DFT results

DFT (r2SCAN) gives an O atom (bonded to 3 Ga at 1.80 to 2.04 Å) in amorphous In-Ga mixed oxide with a molar In-to-Ga ratio of 1:5 (defect-free quenched configuration #7) (remark: such values missed their lab check; a learned potential made the glass) a quadrupole coupling C_Q of ¹⁷O of 5.65 MHz and a field-gradient asymmetry η of 0.59.

HSE06 on r2SCAN geometries gives an O atom (bonded to 3 Ga; 3.12 Å from the defect) at interstitial H (charge +1; as a hydroxyl; nearest metals Ga at 2.3 Å, Ga at 2.3 Å, Ga at 2.5 Å, Ga at 2.5 Å and Ga at 3.1 Å) in Ga2O3 (amorphous) (remark: such values missed their lab check; a learned potential made the glass) a quadrupole coupling C_Q of ¹⁷O of 4.42 MHz.

HSE06 on r2SCAN geometries predicts that an O atom (bonded to 1 In and 2 Zn at 1.94 to 2.07 Å) in In-Ga-Zn oxide (amorphous, 2:1:3 metal atomic ratio) (defect-free quenched configuration #3) (remark: such values missed their lab check; a learned potential made the glass) has a quadrupole coupling C_Q of ¹⁷O of 3.73 MHz.

HSE06 on r2SCAN geometries predicts that an O atom (bonded to 4 In at 2.08 to 2.33 Å) in amorphous In-Zn mixed oxide with a molar In-to-Zn ratio of 2:1 (defect-free quenched configuration #4) (remark: such values missed their lab check; a learned potential made the glass) has a quadrupole coupling C_Q of ¹⁷O of 1.98 MHz.

HSE06 on r2SCAN geometries gives an O atom (of a hydroxyl; neighbours Ga at 2.02 Å (which has 5 O), In at 2.16 Å (5 O), In at 2.27 Å (6 O); H at 0.996 Å; 1.0 Å from the defect) at an O vacancy holding two H (charge +2; as one H on metal and a hydroxyl; the missing O was bonded to 2 In, 1 Ga and 1 Zn; nearest metals Zn at 1.8 Å, Ga at 1.9 Å, In at 2.8 Å, In at 2.8 Å and In at 3.2 Å) in In-Ga-Zn oxide (amorphous, 3:2:1 metal atomic ratio) (remark: such values missed their lab check; a learned potential made the glass) a quadrupole coupling C_Q of ¹⁷O of -4.56 MHz and a field-gradient asymmetry η of 0.61.

HSE06 on r2SCAN geometries predicts that an O atom (neighbours Ga at 1.82 Å (which has 4 O), Ga at 1.86 Å (4 O), In at 2.42 Å (5 O); 2.65 Å from the defect) at an O vacancy holding one H (charge -1; as H on metal; the missing O was bonded to 2 In, 1 Ga and 1 Zn; nearest metals Zn at 1.9 Å, In at 2.3 Å, In at 2.3 Å, Ga at 2.5 Å and In at 3.4 Å) in In-Ga-Zn oxide (amorphous, 1:2:1 metal atomic ratio) (remark: such values missed their lab check; a learned potential made the glass; it may ionize in a larger cell; metals trap two of the electrons, and in HSE06 such forms are almost never as stable as charge +1) has a quadrupole coupling C_Q of ¹⁷O of 5.71 MHz and a field-gradient asymmetry η of 0.52.

HSE06 on r2SCAN geometries gives an O atom (bonded to 3 In at 2.05 to 2.13 Å) in amorphous In-Ga oxide (In:Ga = 3:1) (defect-free, quenched sample 6) (remark: such values missed their lab check; a learned potential made the glass) a quadrupole coupling C_Q of ¹⁷O of 5.00 MHz.

DFT (r2SCAN) gives an O atom (bonded to 2 Ga and 1 Zn; 3.50 Å from the defect) at an O vacancy holding one H (charge -1; as H on metal; the missing O was bonded to 3 Ga and 1 Zn; nearest metals Ga at 1.5 Å, Ga at 1.8 Å, Zn at 2.2 Å, Ga at 2.4 Å and Zn at 3.4 Å) in In-Ga-Zn oxide (amorphous, 1:4:1 metal atomic ratio) (remark: such values missed their lab check; a learned potential made the glass; it may ionize in a larger cell; metals trap two of the electrons, and in HSE06 such forms are almost never as stable as charge +1) a quadrupole coupling C_Q of ¹⁷O of -4.99 MHz and a field-gradient asymmetry η of 0.79.

DFT (r2SCAN) predicts that an O atom (bonded to 2 In, 1 Ga and 1 Zn; 3.56 Å from the defect) at an O vacancy with one H 2.8 Å away (charge -1; as H on metal; the missing O was bonded to 3 In; the metals nearest to the vacant site are In at 1.6 Å, In at 1.8 Å, In at 2.3 Å, In at 3.2 Å and Ga at 3.6 Å) in In-Ga-Zn oxide (amorphous, 3:1:1 metal atomic ratio) (remark: such values missed their lab check; a learned potential made the glass; it may ionize in a larger cell; metals trap two of the electrons, and in HSE06 such forms are almost never as stable as charge +1; the sign means little, as η is near 1) has a quadrupole coupling C_Q of ¹⁷O of 2.86 MHz and a field-gradient asymmetry η of 0.97.

DFT (r2SCAN) gives an O atom (bonded to 1 In and 3 Zn at 2.00 to 2.05 Å) in In-Ga-Zn oxide (amorphous, 1:1:4 metal atomic ratio) (defect-free quenched configuration #5) (remark: such values missed their lab check; a learned potential made the glass; the sign means little, as η is near 1) a quadrupole coupling C_Q of ¹⁷O of -3.17 MHz and a field-gradient asymmetry η of 0.95.

LAK on r2SCAN geometries gives an O atom (bonded to 2 In and 1 Ga; 3.82 Å from the defect) at an O vacancy holding two H (charge +2; as one H on metal and a hydroxyl; the missing O was bonded to 2 In and 2 Ga; nearest metals Ga at 2.0 Å, In at 2.3 Å, Ga at 2.3 Å, In at 3.0 Å and In at 3.3 Å) in amorphous In-Ga mixed oxide with a molar In-to-Ga ratio of 1:1 (remark: such values missed their lab check; a learned potential made the glass) a quadrupole coupling C_Q of ¹⁷O of 5.51 MHz.

HSE06 on r2SCAN geometries gives an O atom (bonded to 1 In and 3 Zn; 3.69 Å from the defect) at an O vacancy with one H 2.9 Å away (charge -1; as H on metal; the missing O was bonded to 4 Zn; the metals nearest to the vacant site are Zn at 1.5 Å, Zn at 1.6 Å, Zn at 1.8 Å, Zn at 2.3 Å and Zn at 3.2 Å) in amorphous In-Zn mixed oxide with a molar In-to-Zn ratio of 1:2 (remark: such values missed their lab check; a learned potential made the glass; it may ionize in a larger cell; metals trap two of the electrons, and in HSE06 such forms are almost never as stable as charge +1) a quadrupole coupling C_Q of ¹⁷O of -1.40 MHz.

DFT (r2SCAN) gives an O atom (bonded to 1 In, 1 Ga and 2 Zn; 2.97 Å from the defect) at an O vacancy holding two H (charge 0; as two H on metals; the missing O was bonded to 2 In and 1 Zn; nearest metals Zn at 2.0 Å, In at 2.1 Å, Zn at 2.9 Å, In at 3.1 Å and Zn at 3.4 Å) in In-Ga-Zn oxide (amorphous, 2:1:2 metal atomic ratio) (remark: such values missed their lab check; a learned potential made the glass; includes a lasting rearrangement of the glass; the sign means little, as η is near 1) a quadrupole coupling C_Q of ¹⁷O of -1.72 MHz and a field-gradient asymmetry η of 0.99.

HSE06 on r2SCAN geometries predicts that an O atom (bonded to 3 Ga at 1.82 to 1.91 Å) in In-Ga-Zn oxide (amorphous, 2:3:1 metal atomic ratio) (defect-free quenched configuration #6) (remark: such values missed their lab check; a learned potential made the glass) has a quadrupole coupling C_Q of ¹⁷O of 5.32 MHz.

LAK on r2SCAN geometries gives an O atom (bonded to 3 In and 1 Ga; 3.65 Å from the defect) at an O vacancy holding one H (charge +1; as H on metal; the missing O was bonded to 4 In; nearest metals In at 2.0 Å, In at 2.3 Å, In at 2.4 Å, In at 2.5 Å and In at 3.3 Å) in amorphous In-Ga mixed oxide with a molar In-to-Ga ratio of 2:1 (remark: such values missed their lab check; a learned potential made the glass; includes a lasting rearrangement of the glass) a quadrupole coupling C_Q of ¹⁷O of -2.42 MHz.

HSE06 on r2SCAN geometries gives an O atom (bonded to 2 In and 2 Ga; 2.82 Å from the defect) at interstitial H (charge -1; as H on metal; nearest metals Zn at 1.8 Å, In at 1.8 Å, Zn at 3.2 Å, Ga at 3.4 Å and Ga at 3.7 Å) in In-Ga-Zn oxide (amorphous, 4:1:1 metal atomic ratio) (remark: such values missed their lab check; a learned potential made the glass; usually not the lowest form at this charge; includes a lasting rearrangement of the glass) a quadrupole coupling C_Q of ¹⁷O of -3.86 MHz.

DFT (r2SCAN) gives an O atom (bonded to 3 Ga; 1.81 Å from the defect) at an O vacancy (charge 0; the missing O was bonded to 3 Ga; nearest metals Ga at 1.5 Å, Ga at 1.5 Å, Ga at 2.0 Å, Ga at 3.2 Å and Zn at 3.3 Å) in amorphous Ga-Zn mixed oxide with a molar Ga-to-Zn ratio of 5:1 (remark: such values missed their lab check; a learned potential made the glass) a quadrupole coupling C_Q of ¹⁷O of -5.51 MHz and a field-gradient asymmetry η of 0.83.

LAK on r2SCAN geometries predicts that an O atom (bonded to 2 Ga and 1 Zn; 2.95 Å from the defect) at an O vacancy holding two H (charge +2; as one H on metal and a hydroxyl; the missing O was bonded to 2 Ga and 1 Zn; nearest metals Zn at 1.7 Å, Ga at 1.8 Å, Ga at 3.1 Å, Ga at 3.3 Å and Ga at 3.3 Å) in amorphous Ga-Zn mixed oxide with a molar Ga-to-Zn ratio of 2:1 (remark: such values missed their lab check; a learned potential made the glass; includes a lasting rearrangement of the glass) has a quadrupole coupling C_Q of ¹⁷O of 5.06 MHz.

LAK on r2SCAN geometries predicts that an O atom (bonded to 2 In and 2 Ga; 3.64 Å from the defect) at interstitial H (charge +1; as a hydroxyl; nearest metals Ga at 2.3 Å, Ga at 2.4 Å, In at 2.5 Å, Ga at 3.0 Å and In at 3.0 Å) in amorphous In-Ga mixed oxide with a molar In-to-Ga ratio of 1:2 (remark: such values missed their lab check; a learned potential made the glass) has a quadrupole coupling C_Q of ¹⁷O of -1.87 MHz.

DFT (r2SCAN) predicts that an O atom (bonded to 1 In and 2 Zn; 2.81 Å from the defect) at interstitial H (charge -1; as H on metal; nearest metals Zn at 1.7 Å, Ga at 1.7 Å, Zn at 2.6 Å, Ga at 3.2 Å and In at 3.3 Å) in In-Ga-Zn oxide (amorphous, 1:1:2 metal atomic ratio) (remark: such values missed their lab check; a learned potential made the glass; usually not the lowest form at this charge; includes a lasting rearrangement of the glass) has a quadrupole coupling C_Q of ¹⁷O of -2.20 MHz and a field-gradient asymmetry η of 0.32.

DFT (r2SCAN) predicts that an O atom (bonded to 1 In, 2 Ga and 1 Zn; 3.74 Å from the defect) at an O vacancy (charge +2; the missing O was bonded to 3 Ga; nearest metals Ga at 1.6 Å, Ga at 2.1 Å, Ga at 2.7 Å, Ga at 2.7 Å and In at 3.2 Å) in non-crystalline InGaZnO4 formed by cooling at 3 kelvin per picosecond (remark: such values missed their lab check; a learned potential made the glass; includes a lasting rearrangement of the glass) has a quadrupole coupling C_Q of ¹⁷O of -2.98 MHz and a field-gradient asymmetry η of 0.57.

LAK on r2SCAN geometries gives an O atom (bonded to 4 Zn; 2.13 Å from the defect) at an O vacancy with one H 3.9 Å away (charge -1; as H on metal; the missing O was bonded to 4 Zn; the metals nearest to the vacant site are Zn at 1.6 Å, Zn at 1.8 Å, Zn at 1.9 Å, Zn at 2.1 Å and Zn at 2.9 Å) in amorphous Ga-Zn oxide (Ga:Zn = 1:2) (remark: such values missed their lab check; a learned potential made the glass; it may ionize in a larger cell; metals trap two of the electrons, and in HSE06 such forms are almost never as stable as charge +1) a quadrupole coupling C_Q of ¹⁷O of 0.36 MHz.

DFT (r2SCAN) predicts that an O atom (bonded to 1 In and 3 Zn at 1.88 to 2.22 Å) in amorphous In-Zn mixed oxide with a molar In-to-Zn ratio of 1:5 (defect-free quenched configuration #6) (remark: such values missed their lab check; a learned potential made the glass; the sign means little, as η is near 1) has a quadrupole coupling C_Q of ¹⁷O of 1.24 MHz and a field-gradient asymmetry η of 0.91.

LAK on r2SCAN geometries predicts that an O atom (bonded to 1 In, 2 Ga and 1 Zn; to 1 In, 1 Ga and 2 Zn without the defect; 3.83 Å from the defect) at interstitial H (charge -1; as a hydroxyl; nearest metals Zn at 2.3 Å, Zn at 2.3 Å, Zn at 2.6 Å, Zn at 2.7 Å and In at 2.8 Å) in In-Ga-Zn oxide (amorphous, 1:3:6 metal atomic ratio) (remark: such values missed their lab check; a learned potential made the glass; metals trap two of the electrons, and in HSE06 such forms are almost never as stable as charge +1) has a quadrupole coupling C_Q of ¹⁷O of -2.79 MHz.